## ZnTe [F-43m], interstitial H, charge -1, C2v symmetry, local vibrational mode: the 2nd highest of 4
r²SCAN results
isotope shift of the harmonic wavenumber (D in place of the defect's H): -324.2 cm-1
harmonic H/D wavenumber ratio (D in place of the defect's H): 1.406

## zircon-type O4SiZr, missing zirconium atom adjacent to hydrogen in an interstitial position, charge -1, C1 symmetry, local vibrational mode: the highest of 3, mainly a stretch of O-H
r²SCAN results
isotope shift of the harmonic wavenumber (D in place of the defect's H): -955.5 cm-1
harmonic H/D wavenumber ratio (D in place of the defect's H): 1.372
isotope shift of the harmonic wavenumber (¹⁸O in place of ¹⁶O at an O 0.98 Å from the defect's H): -11.8 cm-1

## cubic AsB, silicon atom occupying an arsenic lattice site adjacent to hydrogen in an interstitial position, charge 0, Cs symmetry, local vibrational mode: the 7th highest of 9, in a phonon gap
r²SCAN results
remark: its lab check passed, but had no case like this
isotope shift of the harmonic wavenumber (D in place of the defect's H): -26.2 cm-1
harmonic H/D wavenumber ratio (D in place of the defect's H): 1.066
isotope shift of the harmonic wavenumber (³⁰Si in place of ²⁸Si at the defect's Si): -0.9 cm-1
isotope shift of the harmonic wavenumber (¹⁰B in place of ¹¹B at a B 1.22 Å from the defect's H): 11.5 cm-1

## hexagonal GaN, zinc atom occupying a gallium lattice site adjacent to fluorine in an interstitial position, charge -1, Cs symmetry, local vibrational mode: the 5th highest of 6, in a phonon gap
r²SCAN results
remark: its lab check passed, but had no case like this
isotope shift of the harmonic wavenumber (¹⁵N in place of ¹⁴N at an N 2.20 Å from the defect's F): -8.7 cm-1

## wurtzite AlN, hydrogen in an interstitial position adjacent to a nitrogen interstitial, charge +1, C1 symmetry, local vibrational mode: the 4th highest of 4, a bend or wag of H across its bond to N
r²SCAN results
isotope shift of the harmonic wavenumber (¹⁵N in place of ¹⁴N at the defect's N): -1.5 cm-1

## m-O2Zr, calcium atom occupying a zirconium lattice site adjacent to a nitrogen atom occupying an oxygen lattice site, charge +3, at a 3-fold site of O, C1 symmetry, local vibrational mode: the 3rd highest of 3
r²SCAN results
remark: its lab check passed, but had no case like this; the structure may be metastable in r2SCAN
isotope shift of the harmonic wavenumber (¹⁵N in place of ¹⁴N at the defect's N): -4.3 cm-1

## α-Al2O3, oxygen interstitial adjacent to an oxygen interstitial, charge +2, C1 symmetry, local vibrational mode: the 2nd highest of 2, mainly a stretch of O-O
r²SCAN results
remark: its lab check passed, but had no case like this
isotope shift of the harmonic wavenumber (¹⁸O in place of ¹⁶O at both of the defect's O): -30.7 cm-1
isotope shift of the harmonic wavenumber (¹⁸O in place of ¹⁶O at an O 1.38 Å from the defect's O): -28.8 cm-1

## 4H-CSi [P63mc], carbon-on-silicon antisite adjacent to a silicon-on-carbon antisite, 4H polytype, charge +1, Cs symmetry, local vibrational mode: the 4th highest of 5, mostly of atoms other than the defect's C and Si, in a phonon gap
r²SCAN results
remark: its lab check passed, but had no case like this
isotope shift of the harmonic wavenumber (¹³C in place of ¹²C at the defect's C): -2.3 cm-1
isotope shift of the harmonic wavenumber (¹³C in place of ¹²C at a C 1.67 Å from the defect's C): -6.5 cm-1

## diamond-cubic Ge, carbon substitutional adjacent to a nitrogen substitutional, at the measured lattice, charge -1, C3v symmetry, local vibrational mode: the 2nd highest of 3, 2-fold degenerate
r²SCAN results
remark: a nearby empty level may soften the modes too much; the cell may be too small
isotope shift of the harmonic wavenumber (¹⁵N in place of ¹⁴N at the defect's N): -17.5 cm-1

## zinc-blende GaAs [F-43m], interstitial N, charge +1, Cs symmetry, local vibrational mode: the highest of 3, mainly a stretch of Ga-N
r²SCAN results
remark: the structure may be metastable in r2SCAN
isotope shift of the harmonic wavenumber (¹⁵N in place of ¹⁴N at the defect's N): -20.8 cm-1

## tetragonal rutile O2Sn, nitrogen atom occupying an oxygen lattice site adjacent to a zinc atom occupying a tin lattice site, charge +2, C1 symmetry, local vibrational mode: the 2nd highest of 2 found about its light atoms, an asymmetric O-N-O stretch
r²SCAN results
remark: its lab check passed, but had no case like this
isotope shift of the harmonic wavenumber (¹⁵N in place of ¹⁴N at the defect's N): -12.7 cm-1

## wurtzite BeO [P63mc], boron atom occupying a beryllium lattice site, charge -3, C1 symmetry, local vibrational mode: the only one, mainly a stretch of O-B
r²SCAN results
remark: its lab check passed, but had no case like this
isotope shift of the harmonic wavenumber (¹⁰B in place of ¹¹B at the defect's B): 37.8 cm-1
isotope shift of the harmonic wavenumber (¹⁸O in place of ¹⁶O at an O 1.37 Å from the defect's B): -25.1 cm-1